DFT-PBEsol gives trigonal CoNi<sub>2</sub>Si<sub>6</sub> (space group P-3m1) (-4.5% biaxial strain in the (0001) plane, other dimensions held) a mean distance to the nearest neighbour of 2.227 Å, a shortest distance from Co to its first shell of neighbours of 2.218 Å and a longest distance from Co to its first shell of neighbours of 2.241 Å. DFT-PBE gives cubic LiCd (space group Fd-3m) (on the lattice of LiAl) a mean distance to the nearest neighbour of 2.757 Å and a mean distance from the Cd site to its 8 nearest neighbours of 2.757 Å. DFT-PBEsol predicts that hexagonal LiTaF<sub>3</sub> (space group P6<sub>3</sub>/mmc) (-2.4% uniaxial strain along [1-100], other dimensions held) has a mean distance to the nearest neighbour of 1.850 Å, a shortest distance from Li to its first shell of neighbours of 1.781 Å and a longest distance from Li to its first shell of neighbours of 1.784 Å. DFT-PBEsol predicts that orthorhombic ordered Zr<sub>0.75</sub>Hf<sub>0.25</sub>O<sub>2</sub> (space group Pmm2) (+1.5% uniaxial strain along [100], other dimensions held) has a mean distance to the nearest neighbour of 2.074 Å, a shortest distance from Hf to its first shell of neighbours of 2.062 Å and a longest distance from Hf to its first shell of neighbours of 2.075 Å. DFT-PBEsol predicts that Hf2GeTiO8 (space group Pmm2) (on the lattice of Hf2ZrTiO8) has a mean distance to the nearest neighbour of 1.985 Å and a mean distance from the Ge site to its 4 nearest neighbours of 1.962 Å. DFT-PBE predicts that trigonal ordered In<sub>0.5</sub>Ga<sub>0.5</sub>As (space group P3m1) (+3% biaxial strain in the (11-20) plane, other dimensions held) has a mean distance to the nearest neighbour of 2.610 Å, a shortest distance from As to its first shell of neighbours of 2.567 Å and a longest distance from As to its first shell of neighbours of 2.750 Å. DFT-r2SCAN gives tetragonal CoNi<sub>4</sub>Si<sub>10</sub> (space group I4/m) (+3% shear strain between [001] and [100]) a mean distance to the nearest neighbour of 2.298 Å, a shortest distance from Si to its first shell of neighbours of 2.288 Å and a longest distance from Si to its first shell of neighbours of 2.341 Å. DFT-r2SCAN predicts that Sr2ZrSnO6 (space group I4/m) (on the lattice of Ba2ZrSnO6) has a mean distance to the nearest neighbour of 2.214 Å and a mean distance from the Sr site to its 12 nearest neighbours of 2.955 Å. DFT-PBE gives rhombohedral AlBO<sub>3</sub> (space group R-3c) (on the lattice of GaBO3) a mean distance to the nearest neighbour of 1.527 Å and a mean distance from the Al site to its 6 nearest neighbours of 2.016 Å. DFT (LDA) gives AlSb (space group F-43m) (-4.5% biaxial strain in the (001) plane, other dimensions held) a mean distance to the nearest neighbour of 2.575 Å, a shortest distance from Sb to its first shell of neighbours of 2.575 Å and a longest distance from Sb to its first shell of neighbours of 2.575 Å. DFT-r2SCAN gives monoclinic B<sub>4</sub>N<sub>3</sub>P (space group Cm) (+1.2% shear strain between [010] and [100]) a mean distance to the nearest neighbour of 1.628 Å, a shortest distance from B to its first shell of neighbours of 1.580 Å and a longest distance from B to its first shell of neighbours of 1.796 Å. DFT-r2SCAN gives orthorhombic TaNbO<sub>5</sub> (space group Pmm2) (+3.38% shear strain between [100] and [001]) a mean distance to the nearest neighbour of 1.878 Å, a shortest distance from Ta to its first shell of neighbours of 1.848 Å and a longest distance from Ta to its first shell of neighbours of 2.197 Å. DFT-PBEsol gives a free-standing 2D crystal of ordered Mo<sub>0.5</sub>W<sub>0.5</sub>STe a mean distance to the nearest neighbour of 2.501 Å, a height between the outermost atoms of 3.379 Å, a lattice constant a of 3.313 Å, a lattice constant b of 5.740 Å and a mean distance from the W site to its 3 nearest neighbours of 2.408 Å. DFT-r2SCAN predicts that cubic Cs<sub>2</sub>PtBr<sub>6</sub> (space group Fm-3m) (on the lattice of Cs2PtI6) has a mean distance to the nearest neighbour of 2.857 Å and a mean distance from the Br site to its first shell of neighbours of 2.500 Å. DFT-PBE predicts that GeSi2N4 (space group Pm) (-2.25% biaxial strain in the (010) plane, other dimensions held) has a mean distance to the nearest neighbour of 1.732 Å, a shortest distance from Ge to its first shell of neighbours of 1.800 Å and a longest distance from Ge to its first shell of neighbours of 1.834 Å. DFT-r2SCAN predicts that cubic ZnSe (space group F-43m) (on the lattice of ZnS) has a mean distance to the nearest neighbour of 2.334 Å and a mean distance from the Se site to its 4 nearest neighbours of 2.334 Å. DFT-PBEsol gives ilmenite-type MnNiO<sub>3</sub> (-2.4% biaxial strain in the (11-20) plane, other dimensions held) a mean distance to the nearest neighbour of 1.847 Å, a shortest distance from Mn to its first shell of neighbours of 1.830 Å and a longest distance from Mn to its first shell of neighbours of 1.925 Å. DFT-PBEsol predicts that a sheet of Hf3TiSSe7 has a mean distance to the nearest neighbour of 2.578 Å, a height between the outermost atoms of 3.256 Å, a lattice constant a of 3.645 Å, a lattice constant b of 12.61 Å and a mean distance from the Ti site to its 6 nearest neighbours of 2.544 Å. DFT-PBEsol predicts that tetragonal ordered GaP<sub>0.5</sub>As<sub>0.25</sub>Sb<sub>0.25</sub> (space group I-4) (+1.6% biaxial strain in the (110) plane, other dimensions held) has a mean distance to the nearest neighbour of 2.429 Å, a shortest distance from As to its first shell of neighbours of 2.490 Å and a longest distance from As to its first shell of neighbours of 2.506 Å. DFT-PBE predicts that Sn2GeSiO8 (space group Cmm2) (+3% biaxial strain in the (010) plane, other dimensions held) has a mean distance to the nearest neighbour of 1.920 Å, a shortest distance from Ge to its first shell of neighbours of 1.935 Å and a longest distance from Ge to its first shell of neighbours of 2.072 Å. DFT-PBE predicts that orthorhombic TaVO<sub>5</sub> (space group Pmn2<sub>1</sub>) (+3% biaxial strain in the (100) plane, other dimensions held) has a mean distance to the nearest neighbour of 1.788 Å, a shortest distance from Ta to its first shell of neighbours of 1.811 Å and a longest distance from Ta to its first shell of neighbours of 2.291 Å. DFT-PBEsol predicts that tetragonal TiNbCu<sub>3</sub> (space group I4mm) (+1.5% shear strain between [110] and [001]) has a mean distance to the nearest neighbour of 2.538 Å, a shortest distance from Cu to its first shell of neighbours of 2.478 Å and a longest distance from Cu to its first shell of neighbours of 3.233 Å. DFT-PBE gives a free-standing 2D crystal of GeBi<sub>2</sub>Te<sub>4</sub> (+3% biaxial strain in its plane) a mean distance to the nearest neighbour of 3.071 Å, a height between the outermost atoms of 11.04 Å, a shortest distance from Te to its first shell of neighbours of 2.902 Å and a longest distance from Te to its first shell of neighbours of 3.388 Å. DFT-PBEsol gives orthorhombic ordered Hf<sub>0.75</sub>Ti<sub>0.25</sub>O<sub>2</sub> (space group Immm) (+2.25% biaxial strain in the (001) plane, other dimensions held) a mean distance to the nearest neighbour of 2.045 Å, a shortest distance from Ti to its first shell of neighbours of 1.987 Å and a longest distance from Ti to its first shell of neighbours of 2.077 Å. DFT-PBEsol gives hexagonal MnNiP (space group P-62m) (+2.4% biaxial strain in the (10-10) plane, other dimensions held) a mean distance to the nearest neighbour of 2.252 Å, a shortest distance from Ni to its first shell of neighbours of 2.195 Å and a longest distance from Ni to its first shell of neighbours of 2.319 Å. DFT-PBEsol gives β-tin Si (+2.4% uniaxial strain along [110], other dimensions held) a mean distance to the nearest neighbour of 2.501 Å, a shortest distance from Si to its first shell of neighbours of 2.501 Å and a longest distance from Si to its first shell of neighbours of 2.644 Å. DFT-r2SCAN gives tetragonal Nb<sub>2</sub>CN (space group P4/mmm) (+3% shear strain between [001] and [110]) a mean distance to the nearest neighbour of 2.222 Å, a shortest distance from N to its first shell of neighbours of 2.222 Å and a longest distance from N to its first shell of neighbours of 2.224 Å. DFT-PBEsol gives trigonal ZrWHfC<sub>3</sub> (space group P3m1) (on the lattice of ZrWTaC3) a mean distance to the nearest neighbour of 2.218 Å and a mean distance from the Hf site to its 6 nearest neighbours of 2.256 Å. DFT-PBE gives tetragonal YInN<sub>2</sub> (space group P4/mmm) (+2% uniaxial strain along [110], other dimensions held) a mean distance to the nearest neighbour of 2.407 Å, a shortest distance from Y to its first shell of neighbours of 2.407 Å and a longest distance from Y to its first shell of neighbours of 2.456 Å. DFT-PBE predicts that trigonal LaAlO<sub>3</sub> (space group P3m1) (on the lattice of LaScO3) has a mean distance to the nearest neighbour of 2.078 Å and a mean distance from the Al site to its 4 nearest neighbours of 2.049 Å. DFT-r2SCAN predicts that monoclinic LaTaO<sub>4</sub> (space group P2/c) (+1% uniaxial strain along [001], other dimensions held) has a mean distance to the nearest neighbour of 2.006 Å, a shortest distance from Ta to its first shell of neighbours of 1.868 Å and a longest distance from Ta to its first shell of neighbours of 2.227 Å. DFT (LDA) predicts that orthorhombic KCoO<sub>2</sub> (space group Cmme) (+3% biaxial strain in the (001) plane, other dimensions held) has a mean distance to the nearest neighbour of 2.040 Å, a shortest distance from O to its first shell of neighbours of 1.726 Å and a longest distance from O to its first shell of neighbours of 2.014 Å.